| formula | symmetry | system | functional | remark | result |
|---|---|---|---|---|---|
| reaction TiI* → Ti* + I* on Al-terminated γ-TiAl(110) precovered with 17.5 Al per nm² | - | periodic surface cell of 1.37 square nanometres | optB88-vdW//rev-vdW-DF2 | this method puts whole depositions too far uphill | reaction energy with each species adsorbed separately 0.67 eV |
| atomic F overlayer on RuAl(110) with mixed Al/Ru termination | - | 10.5 F atoms per nm² | r2SCAN+rVV10 on rescaled rev-vdW-DF2 geometries | the same calculation in rev-vdW-DF2 missed its lab check on pure metals; the slab may have a lower magnetic state; metastable, as a structure with a displaced host atom lies over 1 eV lower | average adsorption energy per F atom relative to HF(g) − ½ H$_{2}$(g), negative if exothermic -1.05 eV |
| glassy ZrF$_{4}$ | - | reaction ZrI3* + F* + HI(g) → ZrI4* + HF(g) at a top Zr atom (originally bonded to 6 F), in-plane supercell area: 1.39 nm2 | ωB97M-V//r2SCAN+rVV10 | not checked against measurements; one site of one small amorphous model | energy change on ligand uptake 1.03 eV |
| 2×1-reconstructed Si(100) surface with each dimer atom capped by a single hydrogen atom | - | reaction Si-H* + SiH(NMe2)3 → Si-NMe2* + SiH2(NMe2)2 (ligand's swap with surface hydrogen), computational cell spanning 1.18 nm^2 | RPBE//r2SCAN+rVV10 | not checked against measurements | energy change on reactant adsorption (adsorbed minus separated) 0.41 eV; reaction energy after byproduct desorption, relative to the separated reactants 0.29 eV; reaction energy ΔE from non-interacting reactants to adsorbed products, desorption not included 0.69 eV; desorption energy of the gaseous byproduct -0.39 eV |
| ZB InP | - | H interstitial, charge 0, spin 1/2, about C3v symmetry, nucleus: P with 1 H at 1.46 Å and 3 In at 2.57 Å, 3.02 Å from the atom with the most spin | DD-PBE0 on HSE06 geometries | this charge is never the stable one | ∫(ρ↑ − ρ↓) dV over the atom's Voronoi cell 0.084 electrons |
| bixbyite In2O3 | Ia-3 | N on O's site next to Si on In's site, charge +4, C1 symmetry, local vibrational mode: the 2nd highest of 6 found about its light atoms, mainly a stretch of O-Si | HSE06 at r2SCAN's lattice | its lab check passed, but had no case like this; the defect has a further local mode, which wasn't calculated | harmonic vibrational wavenumber 992 cm^-1 |
| H-covered Ge(111) with one adatom bound to each topmost Ge | - | etch step (*Ge)SiH(OH)2 + HF(g) + H2O(g) → *GeH + H2O(g) + SiHF(OH)2(g) (HF breaking the last Si-Ge back bond, with H2O as the proton's relay), lateral cell size: 1.25 nm² | HSE06-D3(BJ)//r2SCAN+rVV10 with a ωB97M-V cluster correction | r2SCAN+rVV10 missed its lab check on barriers | reaction barrier measured from the adsorbed initial state 1.05 eV; saddle-point energy relative to the separated-reactant asymptote 0.04 eV; transition-state energy relative to the adsorbed products 1.92 eV |
| Ga$_{2}$O$_{3}$ in the amorphous phase | - | O atom (bonded to 3 Ga; 3.93 Å from the defect) at an O vacancy (charge +2; the missing O was bonded to 3 Ga; nearest metals Ga at 2.2 Å, Ga at 2.5 Å, Ga at 2.5 Å, Ga at 3.0 Å and Ga at 3.6 Å) | r²SCAN | not checked against measurements; a learned potential made the glass; without the cell's charged background, about 0.2 eV higher per unit of positive charge; with the core hole its sign may differ | initial-state O 1s core-level shift (CLS) from the mean O binding energy in the defect-free film 0.02 eV; initial-state O 1s core-level binding energy shift relative to the same atom in the defect-free structure -0.07 eV |
| polar orthorhombic (Pca21) Hf$_{0.5}$Zr$_{0.5}$O$_{2}$ with Al on 9.38% of the cation sites and V on 9.38% of the cation sites | - | fully relaxed, one Hf$_{13}$Zr$_{13}$Al$_{3}$V$_{3}$O$_{64}$ special quasirandom structure (SQS), single-domain, x_1 along the long axis and x_3 along P, with P referenced to fluorite | GGA-PBEsol | not checked against measurements | stiffness coefficient C11 252 GPa; stiffness coefficient C22 328 GPa; stiffness coefficient C33 325 GPa; stiffness coefficient C23 116 GPa; stiffness coefficient C13 71 GPa; stiffness coefficient C12 101 GPa |
| amorphous In-Ga-Zn oxide (In:Ga:Zn = 3:1:2) | - | O atom (bonded to 2 In, 1 Ga and 1 Zn; 3.04 Å from the defect) at interstitial H (charge -1; as H on metal; nearest metals Zn at 1.7 Å, In at 1.8 Å, In at 2.8 Å, In at 2.8 Å and Ga at 3.4 Å) | r²SCAN | such values missed their lab check; a learned potential made the glass; usually not the lowest form at this charge | ¹⁷O NMR quadrupolar coupling parameter C_Q 1.55 MHz; EFG asymmetry parameter η 0.72 |
| a Ga vacancy near the interface of pseudomorphic Al0.5Ga0.5N on GaN(0001) | - | 1.6 Å into the Al0.5Ga0.5N from interface 1, the Ga face, (0001), of GaN against Al0.5Ga0.5N, at a site bonded to 4 N | HSE | one site in one model; a metastable level; the defect moves or rebonds away from this site; this method missed its lab check; includes rebonding | defect level above the GaN VBM for a change of charge from +3 to +2 with atoms frozen in the initial-state geometry 2.02 eV; relaxation energy after the vertical transition from charge +3 to +2 1.09 eV; defect level above the GaN VBM for a change of charge from +2 to +3 with atoms frozen in the initial-state geometry -0.17 eV; relaxation energy after the vertical transition from charge +2 to +3 1.11 eV; ΔQ = (Σ m$_{i}$ ΔR_i²)^½ between charge states +3 and +2 4.1 amu^½ Å |
| 4H-SiC | P63mc | Ga on Si's site next to Sc on Si's site, 4H polytype, charge -1, spin 1/2, on the hexagonal site of Si and the quasi-cubic site of Si, about Cs symmetry, nucleus: Sc with 4 C at 2.10 to 2.17 Å, part of the defect, 2.12 Å from the atom with the most spin | PBEsol on HSE06 geometries | transition-metal guests' couplings missed their lab check | ⁴⁵Sc isotropic hfc constant 1.13 MHz; axial anisotropic part b of the scandium-45 hyperfine tensor (A∥ = a + 2b) 27.6 MHz |